First-principles data

- Si(100)-(2×1) slab fully Cl-capped at the dimers, one Cl per dimer atom, etch step (*O)(*Si)(*SiCl)SiCl + Cl(g) → (*O)(*SiCl)SiCl2 + *Si• (Cl• breaking the Si-Si back bond; O inserted in one of its back bonds), 1.18 nm² cell: RPBE//r2SCAN+rVV10 (remark: not checked against measurements; without the halogen atom's spin-orbit coupling) E_ads of the reactant prior to reaction (more negative = stronger binding) -0.11 eV, energy of reaction, separated reactants to product -1.33 eV
- low-cristobalite SiO2(101) with 4.9 NH2 per square nanometre, etch step (*O)3Si(OH) + H2O(g) → (*O)2Si(OH)2 + *OH (H2O breaking the Si-O back bond, with a neighbouring group of the surface as the proton's relay), 1.63 nm² cell: HSE06-D3(BJ)//r2SCAN+rVV10 (remark: not checked against measurements; the surface is metastable, as it has a lower form) E_ads = E(surface + reactant) − E(surface) − E(reactant) -0.54 eV, relative energy of the product (separated reactants = 0) 0.06 eV, relative energy of the product at the best site found (separated reactants as zero) -0.02 eV